Calculated properties

* gaseous CoCp(C2Me2)(CO), C2Me2: 2-butyne: ωB97M-V//PBE0-D3(BJ) multiplicity of the most stable spin state 1
* gaseous HfH2: ωB97M-V//PBE0-D3(BJ) (remark: spin-contaminated) multiplicity of the most stable spin state 1
* gaseous WEt5: ωB97M-V//PBE0-D3(BJ) multiplicity of the most stable spin state 2
* gaseous Mo(NtBu)Br2, name: dibromo(tert-butylimido)molybdenum: ωB97M-V//ωB97X-D3(BJ) GS spin multiplicity 3
* gaseous NiCl⁺, cation of: nickel monochloride: ωB97M-V//ωB97X-D3(BJ) GS spin multiplicity 3
* gaseous PtMe2⁻, anion of: dimethylplatinum: ωB97M-V//ωB97X-D3(BJ) GS spin multiplicity 2
* gaseous Si(CH2)(CH3)2(OCH3): ωB97M-V//ωB97X-D3(BJ) GS spin multiplicity 2
* gaseous Cu(iPrCp): ωB97M-V//PBE0-D3(BJ) multiplicity of the most stable spin state 1
* gaseous WCp(CO)2, name: dicarbonyl(cyclopentadienyl)tungsten: ωB97M-V//ωB97X-D3(BJ) (remark: a ground state's spin is unsure) GS spin multiplicity 4
* gaseous AuF3⁺, cation of: gold trifluoride: ωB97M-V//ωB97X-D3(BJ) GS spin multiplicity 2
* gaseous ScBr: ωB97M-V//PBE0-D3(BJ) (remark: spin-contaminated; a ground state's spin is unsure) multiplicity of the most stable spin state 1
* gaseous SiCl(CH2)(CH3)2: ωB97M-V//ωB97X-D3(BJ) GS spin multiplicity 2